Calculated properties

At the r2SCAN level, an O atom (bonded to 2 In and 2 Zn; 3.66 Å from the defect) at an O vacancy (charge +2; the missing O was bonded to 3 In and 1 Ga; nearest metals In at 2.2 Å, In at 2.3 Å, In at 2.5 Å, Ga at 2.6 Å and Ga at 3.1 Å) in amorphous In-Ga-Zn-O (In:Ga:Zn = 2:1:3) (remark: not checked against measurements; a learned potential made the glass; without the cell's charged background, about 0.2 eV higher per unit of positive charge; with the core hole its sign may differ) shows an O 1s binding energy shift without final-state effects, relative to the O average in the defect-free film of -0.09 eV and an O 1s BE shift (initial state only, same atom, defective minus pristine) of 0.23 eV.

At the r2SCAN level, an O atom (bonded to 1 In, 1 Ga and 1 Zn; 2.93 Å from the defect) at interstitial H (charge -1; as a hydroxyl; nearest metals Ga at 2.3 Å, Ga at 2.4 Å, In at 2.7 Å, In at 2.8 Å and In at 3.0 Å) in amorphous In-Ga-Zn-O (In:Ga:Zn = 2:3:1) (remark: not checked against measurements; a learned potential made the glass; metals trap two of the electrons, and in HSE06 such forms are almost never as stable as charge +1; includes a lasting rearrangement of the glass; without the cell's charged background, about 0.2 eV higher per unit of positive charge; with the core hole its sign may differ) shows an O 1s binding energy shift without final-state effects, relative to the O average in the defect-free film of -0.19 eV and an O 1s BE shift (initial state only, same atom, defective minus pristine) of -0.14 eV.

According to r2SCAN, an O atom (bonded to 4 Zn; 3.76 Å from the defect) at an O vacancy (charge +2; the missing O was bonded to 4 Zn; nearest metals Zn at 2.2 Å, Zn at 2.4 Å, Zn at 2.5 Å, Zn at 2.8 Å and Zn at 3.5 Å) in amorphous ternary oxide containing indium and zinc in a mole ratio of 1 to 3 (remark: not checked against measurements; a learned potential made the glass; without the cell's charged background, about 0.2 eV higher per unit of positive charge; with the core hole its sign may differ) has an O 1s binding energy shift without final-state effects, relative to the O average in the defect-free film of 0.48 eV and an O 1s BE shift (initial state only, same atom, defective minus pristine) of 0.24 eV.

At the r2SCAN level, an O atom (bonded to 1 In and 2 Ga; 2.58 Å from the defect) at interstitial H (charge -1; as H on metal; nearest metals In at 1.8 Å, In at 2.0 Å, Ga at 2.7 Å, Ga at 2.9 Å and Ga at 3.0 Å) in amorphous ternary oxide containing indium and gallium in a mole ratio of 1 to 2 (remark: not checked against measurements; a learned potential made the glass; usually not the lowest form at this charge; without the cell's charged background, about 0.2 eV higher per unit of positive charge; with the core hole its sign may differ) shows an O 1s binding energy shift without final-state effects, relative to the O average in the defect-free film of -0.33 eV and an O 1s BE shift (initial state only, same atom, defective minus pristine) of -0.54 eV.